Simulation summary

With rev-vdW-DF2//r²SCAN+rVV10, we obtain for the removal of one surface atom as MoO2F2(g) on Mo(110) with 3.6 F atoms per nm² coadsorbed with a pre-existing (2×1) half monolayer of O in three-fold hollow sites (A = 1.12 nm² per surface cell) (remark: not checked against measurements; an upper bound) a removal energy at the easiest site found, with any ligands taken from the surface of 6.73 eV.
With HSE06//r²SCAN+rVV10, we obtain for the removal of one surface atom as SiF4(g) on Si0.5Ge0.5(100)-(2×1), with one H on each dimer atom, after replacing 6.5 H per nm² by F (1.23 nm² cell) (remark: not checked against measurements; a rebuilt layer, which a real surface needn't reach; an upper bound; one random arrangement of the alloy) a removal energy at the easiest site found, with any ligands taken from the surface of 1.44 eV.
With rev-vdW-DF2//r²SCAN+rVV10, we obtain for the removal of one surface atom as HfCl4(g) on initially clean monoclinic HfO2(-111) with 3.1 O per nm² each replaced by 2 Cl (A = 1.31 nm² per surface cell) (remark: not checked against measurements; an upper bound) a removal energy at the easiest site found, with any ligands taken from the surface of 5.12 eV.
Calculations on the removal of one surface atom as CuH(g) on clean Cu(111) surface after uptake of 1.5 H atoms/nm² (A = 0.66 nm² per surface cell) with RPBE//r²SCAN+rVV10 (remark: not checked against measurements; an upper bound) yield a removal energy at the easiest site found, with any ligands taken from the surface of 3.29 eV.
Calculations on the removal of one surface atom as SiI(g) on Si(100)-(2×1), with one H on each dimer atom, after replacing 5.1 H per nm² by I (1.18 nm² cell) with RPBE//r²SCAN+rVV10 (remark: not checked against measurements; an upper bound) yield a removal energy at the easiest site found, with any ligands taken from the surface of 4.73 eV.
Calculations on the removal of one surface atom as Al(g) on clean Al(110) surface after uptake of 13.3 N atoms/nm² (A = 0.90 nm² per surface cell) with r²SCAN+rVV10 (remark: not checked against measurements; a rebuilt layer, which a real surface needn't reach; an upper bound) yield a removal energy at the easiest site found, with any ligands taken from the surface of 3.77 eV.
Calculations on the removal of one surface atom as Ru(g) on Cl adsorbed on clean RuAl(110), coverage 4.0 nm⁻² (A = 1.00 nm² per surface cell) with RPBE//r²SCAN+rVV10 (remark: not checked against measurements; an upper bound; r2SCAN+rVV10's magnetism here may be an artefact) yield a removal energy at the easiest site found, with any ligands taken from the surface of 6.28 eV.
Calculations on the removal of one surface atom as ZnBr2(g) on initially clean amorphous InGaZnO4 after adsorption of 12.0 HBr/nm² (A = 1.16 nm² per surface cell) with HSE06//r²SCAN+rVV10 (remark: not checked against measurements; a rebuilt layer, which a real surface needn't reach; an upper bound; one patch of a glass that a learned potential made) yield a removal energy at the easiest site found, with any ligands taken from the surface of 1.12 eV.
With HSE06//r²SCAN+rVV10, we obtain for the removal of one surface atom as TiCl4(g) on initially bare anatase TiO2(101), after replacing 5.2 O per nm² by 2 Cl each (1.16 nm² cell) (remark: not checked against measurements; an upper bound) a removal energy at the easiest site found, with any ligands taken from the surface of 0.44 eV.
With RPBE//r²SCAN+rVV10, we obtain for the removal of one surface atom as RuO3(g) on clean Ru(0001) surface after uptake of 5.3 O atoms/nm² (A = 0.76 nm² per surface cell) (remark: not checked against measurements; an upper bound) a removal energy at the easiest site found, with any ligands taken from the surface of 6.88 eV.
With r²SCAN+rVV10, we obtain for the removal of one surface atom as SiF4(g) on initially bare CoSi2(111), ending in a Si-Co-Si trilayer, after adsorbing 8.2 F per nm² (1.10 nm² cell) (remark: not checked against measurements; an upper bound) a removal energy at the easiest site found, with any ligands taken from the surface of 2.67 eV.
Calculations on the removal of one surface atom as ZnF2(g) on fluorinated wurtzite ZnO(0001) surface with 5.6 bridging F atoms per nm², following uptake of 5.5 HF molecules per nm² (A = 1.08 nm² per surface cell) with rev-vdW-DF2//r²SCAN+rVV10 (remark: not checked against measurements; a rebuilt layer, which a real surface needn't reach; an upper bound; the polar slab has an unscreened field) yield a removal energy at the easiest site found, with any ligands taken from the surface of 3.93 eV.
Calculations on the removal of one surface atom as AlCl3(g) on Cl adsorbed on clean AlN(10-10), coverage 8.6 nm⁻² (A = 0.93 nm² per surface cell) with RPBE//r²SCAN+rVV10 (remark: not checked against measurements; a rebuilt layer, which a real surface needn't reach; an upper bound) yield a removal energy at the easiest site found, with any ligands taken from the surface of -0.98 eV.
With rev-vdW-DF2//r²SCAN+rVV10, we obtain for the removal of one surface atom as SiCl4(g) on α-quartz SiO2(0001), geminal silanol coverage 9.7 nm⁻², after Cl replacement of 3.5 nm⁻² OH (A = 1.44 nm² per surface cell) (remark: not checked against measurements; an upper bound) a removal energy at the easiest site found, with any ligands taken from the surface of 7.38 eV.
Calculations on the removal of one surface atom as NiBr2(g) on Br adsorbed on clean NiAl(110), coverage 17.3 nm⁻² (A = 0.92 nm² per surface cell) with rev-vdW-DF2//r²SCAN+rVV10 (remark: not checked against measurements; a rebuilt layer, which a real surface needn't reach; an upper bound) yield a removal energy at the easiest site found, with any ligands taken from the surface of 2.77 eV.
With rev-vdW-DF2//r²SCAN+rVV10, we obtain for the removal of one surface atom as Pt(g) on initially bare Pt(111), after adsorbing 5.0 Br per nm² (0.80 nm² cell) (remark: not checked against measurements; an upper bound) a removal energy at the easiest site found, with any ligands taken from the surface of 6.23 eV.
Calculations on the removal of one surface atom as ZrCl4(g) on initially bare m-ZrO2(-111) after adsorption of 10.5 HCl/nm² (A = 1.33 nm² per surface cell) with RPBE//r²SCAN+rVV10 (remark: not checked against measurements; a rebuilt layer, which a real surface needn't reach; an upper bound) yield a removal energy at the easiest site found, with any ligands taken from the surface of -0.23 eV.
Calculations on the removal of one surface atom as MoF6(g) on 1L MoS2, fluorine-for-sulfur substitution, 5.7 atoms/nm² (A = 1.40 nm² per surface cell) with RPBE//r²SCAN+rVV10 (remark: not checked against measurements; a rebuilt layer, which a real surface needn't reach; an upper bound; its electronic state is in doubt) yield a removal energy at the easiest site found, with any ligands taken from the surface of 9.56 eV.
With r²SCAN+rVV10, we obtain for the removal of one surface atom as NH3(g) on initially clean beta-Si3N4(10-10) after adsorption of 4.5 × 10¹⁴ HCl molecules/cm² (A = 1.32 nm² per surface cell) (remark: not checked against measurements; a rebuilt layer, which a real surface needn't reach; an upper bound) a removal energy at the easiest site found, with any ligands taken from the surface of 6.90 eV.
With rev-vdW-DF2//r²SCAN+rVV10, we obtain for the removal of one surface atom as IrCl2(g) on clean Ir(111) surface after uptake of 11.8 Cl atoms/nm² (A = 0.76 nm² per surface cell) (remark: not checked against measurements; a rebuilt layer, which a real surface needn't reach; an upper bound) a removal energy at the easiest site found, with any ligands taken from the surface of 3.24 eV.
With rev-vdW-DF2//r²SCAN+rVV10, we obtain for the removal of one surface atom as H2O(g) on initially bare bixbyite In2O3(111), after adsorbing 1.7 HBr per nm² (1.78 nm² cell) (remark: not checked against measurements; an upper bound) a removal energy at the easiest site found, with any ligands taken from the surface of 2.33 eV.
With rev-vdW-DF2//r²SCAN+rVV10, we obtain for the removal of one surface atom as SiCl4(g) on originally adsorbate-free NiSi(010) (space group setting Pnma, shortest cell edge b) after an uptake of 14.2 Cl atoms/nm² (A = 1.13 nm² per surface cell) (remark: not checked against measurements; a rebuilt layer, which a real surface needn't reach; an upper bound; the starting surface has a lower form) a removal energy at the easiest site found, with any ligands taken from the surface of 0.58 eV.
Calculations on the removal of one surface atom as GaCl3(g) on initially bare GaN(10-10), after adsorbing 9.1 HCl per nm² (0.99 nm² cell) with RPBE//r²SCAN+rVV10 (remark: not checked against measurements; a rebuilt layer, which a real surface needn't reach; an upper bound) yield a removal energy at the easiest site found, with any ligands taken from the surface of -0.47 eV.
Calculations on the removal of one surface atom as GeF(g) on F-covered Ge(100) at 6.3 F atoms/nm², starting from the clean p(2×2) buckled-dimer surface (A = 1.28 nm² per surface cell) with r²SCAN+rVV10 (remark: not checked against measurements; an upper bound) yield a removal energy at the easiest site found, with any ligands taken from the surface of 4.34 eV.